| crystal | space group | system | method | remark | result |
|---|---|---|---|---|---|
| low-cristobalite SiO2(101) (single-silanol coverage: 4.9 nm⁻²) | - | band of the antisymmetric Si-O stretch of O bonded to two Si (one mode per cell) at the reacting site before the step O-SiMe3* + SiH2(NEt2)2 → O-SiH2(NEt2)* + SiMe3(NEt2) (earlier: SiMe3(NMe2) binds at O-H and loses NMe2 as HNMe2), computational cell 1.6 nm² in area | rev-vdW-DF2 | such values missed their lab check in r2SCAN+rVV10 | harmonic wavenumber 1041 cm-1 |
| monoclinic HfO2 | P21/c | Si on Hf's site next to Zr on Hf's site, charge -1, C1 symmetry, local vibrational mode: the 2nd highest of 2, mainly a stretch of O-Si | HSE06 at r2SCAN's lattice | its lab check passed, but had no case like this; may lie within the host's longitudinal optical band | harmonic wavenumber 854 cm-1 |
| a-InGaZnO4 with 6.9 surface OH sites per nm² | - | band of the rock of CH3 bonded to C (the 2nd highest in wavenumber of 3 such; 2 modes per cell) at the reacting site before the step O-H* + O-SiH2(NHtBu)* → (O)2SiH2* + tBuNH2 (earlier: SiH2(NHtBu)2 binds at O-H and loses NHtBu as tBuNH2), computational cell 1.2 nm² in area | rev-vdW-DF2 | such values missed their lab check in r2SCAN+rVV10; one small patch, and a learned potential made the glass | harmonic wavenumber (intensity-weighted mean) 1026 cm-1 |
| hydroxylated α-Al2O3(0001) slab bearing 15.3 bridging OH per square nanometer of surface | - | band of the O-H stretch of hydrogen-bonded OH bonded to two Al (the lower in wavenumber of 2 such; 3 modes per cell) at the reacting site before the step O-SiMe3* + ZnEt2 → O-ZnEt* + SiMe3Et (earlier: SiMe3(NMe2) binds at O-H and loses NMe2 as HNMe2), computational cell 1.4 nm² in area | rev-vdW-DF2 | such values missed their lab check in r2SCAN+rVV10 | harmonic wavenumber (intensity-weighted mean) 3434 cm-1 |
| zincblende InP | No. 216 | Mg_{In}-P_{In}, charge +1, Cs symmetry, local vibrational mode: the highest of 12 found about its light atoms | RPBE at r2SCAN's lattice | further local modes may be missing | harmonic wavenumber (64-site cell, one k-point) 398 cm-1 |
| Ir(111) with 0.25 ML of O in fcc hollows, (2×2) | - | band of the rock of CH2 bonded to two C (mixed with the rock of CH3 bonded to C; the lower in wavenumber of 2 such; one mode per cell) at the reacting site after the step Ru(EtCp)2 → C14H17Ru* + H* (Ru(EtCp)2 dissociates at a C-H bond of an ethyl's CH3), computational cell 1.0 nm² in area | rev-vdW-DF2 | such values missed their lab check in r2SCAN+rVV10; the product may have lower forms | harmonic wavenumber 765 cm-1 |
| Ru(0001) with a (2×2) O adlayer at quarter-monolayer coverage in hcp hollows | - | band of the bend of CH bonded to two C and Pt (the 2nd highest in wavenumber of 7 such; one mode per cell) at the reacting site after the step Pt(MeCp)Me3 → Pt(MeCp)Me2* + Me*, computational cell 1.0 nm² in area | PBEsol | such values missed their lab check in r2SCAN+rVV10; the product may have lower forms | harmonic wavenumber 1179 cm-1 |
| 2H-WSe2 | P63/mmc | N on Se's site next to Nb on W's site, 2H polytype, at the measured lattice, charge -1, Cs symmetry, local vibrational mode: the 3rd highest of 3 | r²SCAN | - | harmonic wavenumber 562 cm-1; harmonic wavenumber (¹⁵N in place of ¹⁴N at the defect's N) 544 cm-1 |
| C-type Y2O3 | - | Hf_{Y}-H_{i}, charge 0, C1 symmetry, local vibrational mode: the 2nd highest of 3 | RPBE at r2SCAN's lattice | - | harmonic wavenumber 1081 cm-1 |
| HfZrO4 | No. 7 | Mg_{Hf}-Si_{Hf}, polar orthorhombic phase, Hf and Zr in alternate (001) planes, charge -2, C1 symmetry, local vibrational mode: the highest of 3, mainly a stretch of O-Si | HSE06 at r2SCAN's lattice | its lab check passed, but had no case like this | harmonic wavenumber 1006 cm-1 |
| hexagonal La2O3 | No. 164 | Si_{La}-O_{i}, charge -1, at a 4-fold site of O, C1 but nearly Cs symmetry, local vibrational mode: the 3rd highest of 5 | r²SCAN | its lab check passed, but had no case like this; the structure may be metastable in r2SCAN | harmonic wavenumber 792 cm-1; harmonic wavenumber (³⁰Si in place of ²⁸Si at the defect's Si) 781 cm-1 |
| zincblende GaAs | - | Ga_{As}-Si_{As}, charge -1, Cs symmetry, local vibrational mode: the highest of 3 | RPBE at r2SCAN's lattice | the structure may be metastable in r2SCAN | harmonic wavenumber (64-site cell, one k-point) 391 cm-1 |
| anatase (TiO2) | - | Mg_{Ti}-N_{O}, charge 0, C1 symmetry, local vibrational mode: the only one, mainly a stretch of O-N | HSE06 at r2SCAN's lattice | its lab check passed, but had no case like this | harmonic wavenumber 1124 cm-1 |
| cubic Sc2O3 | Ia-3 | vacancy of Sc next to interstitial H, charge -2, C1 symmetry, local vibrational mode: the highest of 3, mainly a stretch of O-H | r²SCAN | rough, as the stretch pulls hard on its neighbours | harmonic wavenumber 3402 cm-1; harmonic wavenumber (D in place of the defect's H) 2479 cm-1; harmonic wavenumber (¹⁸O in place of ¹⁶O at an O 0.98 Å from the defect's H) 3391 cm-1 |
| NH2/NH-terminated β-Si3N4(0001) (6.0 NH2 nm⁻², 6.0 NH nm⁻²) | - | band of the scissor of NH2 bonded to Si (4 modes per cell) at the reacting site after the step Ru(dmbd)(CO)3 → Ru(dmbd)(CO)2* + CO (dmbd = 2,3-dimethylbutadiene), computational cell 1.5 nm² in area | rev-vdW-DF2 | such values missed their lab check in r2SCAN+rVV10; the product may have lower forms | harmonic wavenumber (intensity-weighted mean) 1494 cm-1 |
| 2H-AlN | - | C_{N}-H_{i}, charge +4, C1 symmetry, local vibrational mode: the 2nd highest of 4, a bend or wag of H across its bond to C | RPBE at r2SCAN's lattice | the structure may be metastable in r2SCAN | harmonic wavenumber 1309 cm-1 |